First-principles data

When YRu3B2 (P6/mmm) (r2SCAN structure) is calculated with HSE06 + Boltzmann transport with a constant mean free path (remark: not checked against measurements), the relative resistivity change in a transverse magnetic field (orbital effect, averaged over three axes, B times mean free path of 100 T nm) is 0.98 %, the relative resistivity change in a transverse magnetic field (orbital effect, averaged over three axes, B times mean free path of 1000 T nm) is 30 %, the longitudinal orbital MR ratio [ρ(B) − ρ(0)]/ρ(0) at Bℓ = 100 T nm, three-axis mean is 0.43 % and the longitudinal orbital MR ratio [ρ(B) − ρ(0)]/ρ(0) at Bℓ = 1000 T nm, three-axis mean is 13 %.
We ran PBEsol + Boltzmann transport with a constant mean free path on intermetallic SrZn5 (Pnma, #62) (r2SCAN-optimized geometry with lattice parameters b < c < a) (remark: not checked against measurements) and found that its relative resistivity change in a transverse magnetic field (orbital effect, averaged over three axes, B times mean free path of 100 T nm) is 5.6 %, its relative resistivity change in a transverse magnetic field (orbital effect, averaged over three axes, B times mean free path of 1000 T nm) is 99 %, its longitudinal orbital MR ratio [ρ(B) − ρ(0)]/ρ(0) at Bℓ = 100 T nm, three-axis mean is 3.1 % and its longitudinal orbital MR ratio [ρ(B) − ρ(0)]/ρ(0) at Bℓ = 1000 T nm, three-axis mean is 40 %.
We ran LAK + Boltzmann transport with a constant mean free path on YAlGe (Cmcm) (r2SCAN structure, axes a < c < b) (remark: not checked against measurements) and found that its relative resistivity change in a transverse magnetic field (orbital effect, averaged over three axes, B times mean free path of 100 T nm) is 1.6 %, its relative resistivity change in a transverse magnetic field (orbital effect, averaged over three axes, B times mean free path of 1000 T nm) is 39 %, its longitudinal orbital MR ratio [ρ(B) − ρ(0)]/ρ(0) at Bℓ = 100 T nm, three-axis mean is 0.57 % and its longitudinal orbital MR ratio [ρ(B) − ρ(0)]/ρ(0) at Bℓ = 1000 T nm, three-axis mean is 15 %.
We ran HSE06 + Boltzmann transport with a constant mean free path on the niobium nickel arsenide NbNiAs (Pnma, #62) (r2SCAN cell and atomic positions, with c > a > b) (remark: not checked against measurements) and found that its relative resistivity change in a transverse magnetic field (orbital effect, averaged over three axes, B times mean free path of 100 T nm) is 8.7 %, its relative resistivity change in a transverse magnetic field (orbital effect, averaged over three axes, B times mean free path of 1000 T nm) is 230 %, its longitudinal orbital MR ratio [ρ(B) − ρ(0)]/ρ(0) at Bℓ = 100 T nm, three-axis mean is 4.5 % and its longitudinal orbital MR ratio [ρ(B) − ρ(0)]/ρ(0) at Bℓ = 1000 T nm, three-axis mean is 44 %.
We ran r²SCAN+SOC + Boltzmann transport with a constant mean free path on the strontium aluminum germanide SrAl2Ge2 (P-3m1, #164) (at the r2SCAN equilibrium geometry) (remark: not checked against measurements; its Fermi surface is small, so slight doping could change this greatly; it has a gap, or nearly one, in some functional, so may be no metal) and found that its relative resistivity change in a transverse magnetic field (orbital effect, averaged over three axes, B times mean free path of 100 T nm) is 4.3 %, its relative resistivity change in a transverse magnetic field (orbital effect, averaged over three axes, B times mean free path of 1000 T nm) is 190 %, its longitudinal orbital MR ratio [ρ(B) − ρ(0)]/ρ(0) at Bℓ = 100 T nm, three-axis mean is 1.2 % and its longitudinal orbital MR ratio [ρ(B) − ρ(0)]/ρ(0) at Bℓ = 1000 T nm, three-axis mean is 17 %.
When Ta3Sn (Pm-3n) (r2SCAN structure) is calculated with r²SCAN+SOC + Boltzmann transport with a constant mean free path (remark: not checked against measurements), the relative resistivity change in a transverse magnetic field (orbital effect, averaged over three axes, B times mean free path of 100 T nm) is 1.4 %, the relative resistivity change in a transverse magnetic field (orbital effect, averaged over three axes, B times mean free path of 1000 T nm) is 47 %, the longitudinal orbital MR ratio [ρ(B) − ρ(0)]/ρ(0) at Bℓ = 100 T nm, three-axis mean is 0.65 % and the longitudinal orbital MR ratio [ρ(B) − ρ(0)]/ρ(0) at Bℓ = 1000 T nm, three-axis mean is 13 %.
When intermetallic BaZn2Sn2 (P4/nmm, #129) (at the r2SCAN equilibrium geometry) is calculated with PBEsol + Boltzmann transport with a constant mean free path (remark: not checked against measurements), the relative resistivity change in a transverse magnetic field (orbital effect, averaged over three axes, B times mean free path of 100 T nm) is 4.9 %, the relative resistivity change in a transverse magnetic field (orbital effect, averaged over three axes, B times mean free path of 1000 T nm) is 120 %, the longitudinal orbital MR ratio [ρ(B) − ρ(0)]/ρ(0) at Bℓ = 100 T nm, three-axis mean is 2.5 % and the longitudinal orbital MR ratio [ρ(B) − ρ(0)]/ρ(0) at Bℓ = 1000 T nm, three-axis mean is 22 %.
When skutterudite SrRu4Sb12 (at the r2SCAN equilibrium geometry) is calculated with r²SCAN + Boltzmann transport with a constant mean free path (remark: not checked against measurements), the relative resistivity change in a transverse magnetic field (orbital effect, averaged over three axes, B times mean free path of 100 T nm) is 3.8 %, the relative resistivity change in a transverse magnetic field (orbital effect, averaged over three axes, B times mean free path of 1000 T nm) is 79 %, the longitudinal orbital MR ratio [ρ(B) − ρ(0)]/ρ(0) at Bℓ = 100 T nm, three-axis mean is 1.5 % and the longitudinal orbital MR ratio [ρ(B) − ρ(0)]/ρ(0) at Bℓ = 1000 T nm, three-axis mean is 19 %.
We ran HSE06 + Boltzmann transport with a constant mean free path on rock-salt YP (Fm-3m) (r2SCAN structure) (remark: not checked against measurements; its Fermi surface is small, so slight doping could change this greatly) and found that its relative resistivity change in a transverse magnetic field (orbital effect, averaged over three axes, B times mean free path of 100 T nm) is 3.8 %, its relative resistivity change in a transverse magnetic field (orbital effect, averaged over three axes, B times mean free path of 1000 T nm) is 180 %, its longitudinal orbital MR ratio [ρ(B) − ρ(0)]/ρ(0) at Bℓ = 100 T nm, three-axis mean is 0.33 % and its longitudinal orbital MR ratio [ρ(B) − ρ(0)]/ρ(0) at Bℓ = 1000 T nm, three-axis mean is 2.1 %.
We ran r²SCAN+SOC + Boltzmann transport with a constant mean free path on D019 ZrNi3 (at the r2SCAN equilibrium geometry) (remark: not checked against measurements) and found that its relative resistivity change in a transverse magnetic field (orbital effect, averaged over three axes, B times mean free path of 100 T nm) is 1.9 %, its relative resistivity change in a transverse magnetic field (orbital effect, averaged over three axes, B times mean free path of 1000 T nm) is 60 %, its longitudinal orbital MR ratio [ρ(B) − ρ(0)]/ρ(0) at Bℓ = 100 T nm, three-axis mean is 0.54 % and its longitudinal orbital MR ratio [ρ(B) − ρ(0)]/ρ(0) at Bℓ = 1000 T nm, three-axis mean is 11 %.
We ran LAK + Boltzmann transport with a constant mean free path on intermetallic Sc2Ir (Fd-3m, #227) (at the r2SCAN equilibrium geometry) (remark: not checked against measurements) and found that its relative resistivity change in a transverse magnetic field (orbital effect, averaged over three axes, B times mean free path of 100 T nm) is 3.4 %, its relative resistivity change in a transverse magnetic field (orbital effect, averaged over three axes, B times mean free path of 1000 T nm) is 76 %, its longitudinal orbital MR ratio [ρ(B) − ρ(0)]/ρ(0) at Bℓ = 100 T nm, three-axis mean is 1.8 % and its longitudinal orbital MR ratio [ρ(B) − ρ(0)]/ρ(0) at Bℓ = 1000 T nm, three-axis mean is 22 %.
When YIrSn (Pnma) (r2SCAN structure, axes b < a < c) is calculated with HSE06 + Boltzmann transport with a constant mean free path (remark: not checked against measurements), the relative resistivity change in a transverse magnetic field (orbital effect, averaged over three axes, B times mean free path of 100 T nm) is 2.3 %, the relative resistivity change in a transverse magnetic field (orbital effect, averaged over three axes, B times mean free path of 1000 T nm) is 48 %, the longitudinal orbital MR ratio [ρ(B) − ρ(0)]/ρ(0) at Bℓ = 100 T nm, three-axis mean is 0.99 % and the longitudinal orbital MR ratio [ρ(B) − ρ(0)]/ρ(0) at Bℓ = 1000 T nm, three-axis mean is 15 %.
We ran HSE06 + Boltzmann transport with a constant mean free path on Nb2CP (P6_3/mmc, #194) (at the r2SCAN equilibrium geometry) (remark: not checked against measurements) and found that its relative resistivity change in a transverse magnetic field (orbital effect, averaged over three axes, B times mean free path of 100 T nm) is 1.0 %, its relative resistivity change in a transverse magnetic field (orbital effect, averaged over three axes, B times mean free path of 1000 T nm) is 30 %, its longitudinal orbital MR ratio [ρ(B) − ρ(0)]/ρ(0) at Bℓ = 100 T nm, three-axis mean is 0.38 % and its longitudinal orbital MR ratio [ρ(B) − ρ(0)]/ρ(0) at Bℓ = 1000 T nm, three-axis mean is 12 %.
We ran LAK + Boltzmann transport with a constant mean free path on NaCu4S4 (P-3m1) (r2SCAN structure) (remark: not checked against measurements) and found that its relative resistivity change in a transverse magnetic field (orbital effect, averaged over three axes, B times mean free path of 100 T nm) is 0.95 %, its relative resistivity change in a transverse magnetic field (orbital effect, averaged over three axes, B times mean free path of 1000 T nm) is 43 %, its longitudinal orbital MR ratio [ρ(B) − ρ(0)]/ρ(0) at Bℓ = 100 T nm, three-axis mean is 1.6 % and its longitudinal orbital MR ratio [ρ(B) − ρ(0)]/ρ(0) at Bℓ = 1000 T nm, three-axis mean is 35 %.
We ran LAK + Boltzmann transport with a constant mean free path on LaNi2AsN (Cmcm, #63) (geometry optimized at the r²SCAN level, axis convention a < c < b) (remark: not checked against measurements) and found that its relative resistivity change in a transverse magnetic field (orbital effect, averaged over three axes, B times mean free path of 100 T nm) is 2.0 %, its relative resistivity change in a transverse magnetic field (orbital effect, averaged over three axes, B times mean free path of 1000 T nm) is 48 %, its longitudinal orbital MR ratio [ρ(B) − ρ(0)]/ρ(0) at Bℓ = 100 T nm, three-axis mean is 0.69 % and its longitudinal orbital MR ratio [ρ(B) − ρ(0)]/ρ(0) at Bℓ = 1000 T nm, three-axis mean is 13 %.
We ran LAK + Boltzmann transport with a constant mean free path on intermetallic LuAg4 (I4/m, #87) (at the r2SCAN equilibrium geometry) (remark: not checked against measurements) and found that its relative resistivity change in a transverse magnetic field (orbital effect, averaged over three axes, B times mean free path of 100 T nm) is 1.1 %, its relative resistivity change in a transverse magnetic field (orbital effect, averaged over three axes, B times mean free path of 1000 T nm) is 32 %, its longitudinal orbital MR ratio [ρ(B) − ρ(0)]/ρ(0) at Bℓ = 100 T nm, three-axis mean is 0.70 % and its longitudinal orbital MR ratio [ρ(B) − ρ(0)]/ρ(0) at Bℓ = 1000 T nm, three-axis mean is 18 %.
We ran LAK + Boltzmann transport with a constant mean free path on antiperovskite Sc3InC (Pm-3m, #221) (at the r2SCAN equilibrium geometry) (remark: not checked against measurements; its Fermi surface is small, so slight doping could change this greatly) and found that its relative resistivity change in a transverse magnetic field (orbital effect, averaged over three axes, B times mean free path of 100 T nm) is 4.7 %, its relative resistivity change in a transverse magnetic field (orbital effect, averaged over three axes, B times mean free path of 1000 T nm) is 180 %, its longitudinal orbital MR ratio [ρ(B) − ρ(0)]/ρ(0) at Bℓ = 100 T nm, three-axis mean is 1.1 % and its longitudinal orbital MR ratio [ρ(B) − ρ(0)]/ρ(0) at Bℓ = 1000 T nm, three-axis mean is 11 %.
When Sr3Ge2N2 (P21/m) (r2SCAN structure, axes b < a < c) is calculated with HSE06 + Boltzmann transport with a constant mean free path (remark: not checked against measurements), the relative resistivity change in a transverse magnetic field (orbital effect, averaged over three axes, B times mean free path of 100 T nm) is 1.3 %, the relative resistivity change in a transverse magnetic field (orbital effect, averaged over three axes, B times mean free path of 1000 T nm) is 68 %, the longitudinal orbital MR ratio [ρ(B) − ρ(0)]/ρ(0) at Bℓ = 100 T nm, three-axis mean is 1.1 % and the longitudinal orbital MR ratio [ρ(B) − ρ(0)]/ρ(0) at Bℓ = 1000 T nm, three-axis mean is 54 %.
We ran HSE06 + Boltzmann transport with a constant mean free path on eta-TiNi3 (at the r2SCAN equilibrium geometry) (remark: not checked against measurements) and found that its relative resistivity change in a transverse magnetic field (orbital effect, averaged over three axes, B times mean free path of 100 T nm) is 0.64 %, its relative resistivity change in a transverse magnetic field (orbital effect, averaged over three axes, B times mean free path of 1000 T nm) is 35 %, its longitudinal orbital MR ratio [ρ(B) − ρ(0)]/ρ(0) at Bℓ = 100 T nm, three-axis mean is 0.086 % and its longitudinal orbital MR ratio [ρ(B) − ρ(0)]/ρ(0) at Bℓ = 1000 T nm, three-axis mean is 2.4 %.
We ran HSE06 + Boltzmann transport with a constant mean free path on intermetallic LuNiAl2 (Cmcm, #63) (geometry optimized at the r²SCAN level, axis convention a < c < b) (remark: not checked against measurements) and found that its relative resistivity change in a transverse magnetic field (orbital effect, averaged over three axes, B times mean free path of 100 T nm) is 1.0 %, its relative resistivity change in a transverse magnetic field (orbital effect, averaged over three axes, B times mean free path of 1000 T nm) is 24 %, its longitudinal orbital MR ratio [ρ(B) − ρ(0)]/ρ(0) at Bℓ = 100 T nm, three-axis mean is 0.45 % and its longitudinal orbital MR ratio [ρ(B) − ρ(0)]/ρ(0) at Bℓ = 1000 T nm, three-axis mean is 9.0 %.
We ran LAK + Boltzmann transport with a constant mean free path on the tungsten cobalt boride W3CoB3 (Cmcm, #63) (r2SCAN-relaxed structure, a < b < c) (remark: not checked against measurements) and found that its relative resistivity change in a transverse magnetic field (orbital effect, averaged over three axes, B times mean free path of 100 T nm) is 4.6 %, its relative resistivity change in a transverse magnetic field (orbital effect, averaged over three axes, B times mean free path of 1000 T nm) is 95 %, its longitudinal orbital MR ratio [ρ(B) − ρ(0)]/ρ(0) at Bℓ = 100 T nm, three-axis mean is 2.3 % and its longitudinal orbital MR ratio [ρ(B) − ρ(0)]/ρ(0) at Bℓ = 1000 T nm, three-axis mean is 33 %.
We ran PBEsol + Boltzmann transport with a constant mean free path on B2 NiAl (at the r2SCAN equilibrium geometry) (remark: not checked against measurements) and found that its relative resistivity change in a transverse magnetic field (orbital effect, averaged over three axes, B times mean free path of 100 T nm) is 0.45 %, its relative resistivity change in a transverse magnetic field (orbital effect, averaged over three axes, B times mean free path of 1000 T nm) is 12 %, its longitudinal orbital MR ratio [ρ(B) − ρ(0)]/ρ(0) at Bℓ = 100 T nm, three-axis mean is 0.11 % and its longitudinal orbital MR ratio [ρ(B) − ρ(0)]/ρ(0) at Bℓ = 1000 T nm, three-axis mean is 4.8 %.
When Laves phase CsBi2 (Fd-3m, #227) (at the r2SCAN equilibrium geometry) is calculated with LAK + Boltzmann transport with a constant mean free path (remark: not checked against measurements; without dispersion, so weakly bound layers or chains may lie too far apart), the relative resistivity change in a transverse magnetic field (orbital effect, averaged over three axes, B times mean free path of 100 T nm) is 3.7 %, the relative resistivity change in a transverse magnetic field (orbital effect, averaged over three axes, B times mean free path of 1000 T nm) is 77 %, the longitudinal orbital MR ratio [ρ(B) − ρ(0)]/ρ(0) at Bℓ = 100 T nm, three-axis mean is 2.6 % and the longitudinal orbital MR ratio [ρ(B) − ρ(0)]/ρ(0) at Bℓ = 1000 T nm, three-axis mean is 48 %.
When Ta2PdSe6 (C2/m) (r2SCAN structure, axes b < c < a) is calculated with LAK + Boltzmann transport with a constant mean free path (remark: not checked against measurements; without dispersion, so weakly bound layers or chains may lie too far apart), the relative resistivity change in a transverse magnetic field (orbital effect, averaged over three axes, B times mean free path of 100 T nm) is 3.9 %, the relative resistivity change in a transverse magnetic field (orbital effect, averaged over three axes, B times mean free path of 1000 T nm) is 100 %, the longitudinal orbital MR ratio [ρ(B) − ρ(0)]/ρ(0) at Bℓ = 100 T nm, three-axis mean is 3.8 % and the longitudinal orbital MR ratio [ρ(B) − ρ(0)]/ρ(0) at Bℓ = 1000 T nm, three-axis mean is 51 %.
We ran LAK + Boltzmann transport with a constant mean free path on the niobium ruthenium boride Nb3Ru5B2 (P4/mbm, #127) (at the r2SCAN equilibrium geometry) (remark: not checked against measurements) and found that its relative resistivity change in a transverse magnetic field (orbital effect, averaged over three axes, B times mean free path of 100 T nm) is 0.52 %, its relative resistivity change in a transverse magnetic field (orbital effect, averaged over three axes, B times mean free path of 1000 T nm) is 29 %, its longitudinal orbital MR ratio [ρ(B) − ρ(0)]/ρ(0) at Bℓ = 100 T nm, three-axis mean is 0.28 % and its longitudinal orbital MR ratio [ρ(B) − ρ(0)]/ρ(0) at Bℓ = 1000 T nm, three-axis mean is 13 %.
We ran HSE06 + Boltzmann transport with a constant mean free path on the barium palladium phosphide BaPd2P2 (P4/mmm, #123) (at the r2SCAN equilibrium geometry) (remark: not checked against measurements) and found that its relative resistivity change in a transverse magnetic field (orbital effect, averaged over three axes, B times mean free path of 100 T nm) is 0.39 %, its relative resistivity change in a transverse magnetic field (orbital effect, averaged over three axes, B times mean free path of 1000 T nm) is 13 %, its longitudinal orbital MR ratio [ρ(B) − ρ(0)]/ρ(0) at Bℓ = 100 T nm, three-axis mean is 0.11 % and its longitudinal orbital MR ratio [ρ(B) − ρ(0)]/ρ(0) at Bℓ = 1000 T nm, three-axis mean is 2.3 %.
When La3Pd4Ge4 (Immm) (r2SCAN structure, axes a < b < c) is calculated with PBEsol + Boltzmann transport with a constant mean free path (remark: not checked against measurements), the relative resistivity change in a transverse magnetic field (orbital effect, averaged over three axes, B times mean free path of 100 T nm) is 2.9 %, the relative resistivity change in a transverse magnetic field (orbital effect, averaged over three axes, B times mean free path of 1000 T nm) is 66 %, the longitudinal orbital MR ratio [ρ(B) − ρ(0)]/ρ(0) at Bℓ = 100 T nm, three-axis mean is 1.1 % and the longitudinal orbital MR ratio [ρ(B) − ρ(0)]/ρ(0) at Bℓ = 1000 T nm, three-axis mean is 16 %.
We ran PBEsol + Boltzmann transport with a constant mean free path on L12 Pt3In (at the r2SCAN equilibrium geometry) (remark: not checked against measurements) and found that its relative resistivity change in a transverse magnetic field (orbital effect, averaged over three axes, B times mean free path of 100 T nm) is 0.66 %, its relative resistivity change in a transverse magnetic field (orbital effect, averaged over three axes, B times mean free path of 1000 T nm) is 31 %, its longitudinal orbital MR ratio [ρ(B) − ρ(0)]/ρ(0) at Bℓ = 100 T nm, three-axis mean is 0.43 % and its longitudinal orbital MR ratio [ρ(B) − ρ(0)]/ρ(0) at Bℓ = 1000 T nm, three-axis mean is 21 %.
We ran r²SCAN + Boltzmann transport with a constant mean free path on intermetallic NbBe12 (I4/mmm, #139) (at the r2SCAN equilibrium geometry) (remark: not checked against measurements) and found that its relative resistivity change in a transverse magnetic field (orbital effect, averaged over three axes, B times mean free path of 100 T nm) is 2.5 %, its relative resistivity change in a transverse magnetic field (orbital effect, averaged over three axes, B times mean free path of 1000 T nm) is 50 %, its longitudinal orbital MR ratio [ρ(B) − ρ(0)]/ρ(0) at Bℓ = 100 T nm, three-axis mean is 1.2 % and its longitudinal orbital MR ratio [ρ(B) − ρ(0)]/ρ(0) at Bℓ = 1000 T nm, three-axis mean is 24 %.
We ran r²SCAN+SOC + Boltzmann transport with a constant mean free path on Ta2Se8I (I422, #97) (at the r2SCAN equilibrium geometry) (remark: not checked against measurements; without dispersion, so weakly bound layers or chains may lie too far apart) and found that its relative resistivity change in a transverse magnetic field (orbital effect, averaged over three axes, B times mean free path of 100 T nm) is 5.3 %, its relative resistivity change in a transverse magnetic field (orbital effect, averaged over three axes, B times mean free path of 1000 T nm) is 57 %, its longitudinal orbital MR ratio [ρ(B) − ρ(0)]/ρ(0) at Bℓ = 100 T nm, three-axis mean is 4.7 % and its longitudinal orbital MR ratio [ρ(B) − ρ(0)]/ρ(0) at Bℓ = 1000 T nm, three-axis mean is 61 %.
When cubic CsHgCl3 (Pm-3m, #221) (at the r2SCAN equilibrium geometry) is calculated with r²SCAN+SOC + Boltzmann transport with a constant mean free path (remark: not checked against measurements; without dispersion, so weakly bound layers or chains may lie too far apart; its Fermi surface is small, so slight doping could change this greatly; it has a gap, or nearly one, in some functional, so may be no metal), the relative resistivity change in a transverse magnetic field (orbital effect, averaged over three axes, B times mean free path of 100 T nm) is 4.6 %, the relative resistivity change in a transverse magnetic field (orbital effect, averaged over three axes, B times mean free path of 1000 T nm) is 110 %, the longitudinal orbital MR ratio [ρ(B) − ρ(0)]/ρ(0) at Bℓ = 100 T nm, three-axis mean is 0.15 % and the longitudinal orbital MR ratio [ρ(B) − ρ(0)]/ρ(0) at Bℓ = 1000 T nm, three-axis mean is 0.67 %.
We ran LAK + Boltzmann transport with a constant mean free path on rock-salt ZrP (at the r2SCAN equilibrium geometry) (remark: not checked against measurements) and found that its relative resistivity change in a transverse magnetic field (orbital effect, averaged over three axes, B times mean free path of 100 T nm) is 0.35 %, its relative resistivity change in a transverse magnetic field (orbital effect, averaged over three axes, B times mean free path of 1000 T nm) is 12 %, its longitudinal orbital MR ratio [ρ(B) − ρ(0)]/ρ(0) at Bℓ = 100 T nm, three-axis mean is 0.12 % and its longitudinal orbital MR ratio [ρ(B) − ρ(0)]/ρ(0) at Bℓ = 1000 T nm, three-axis mean is 2.6 %.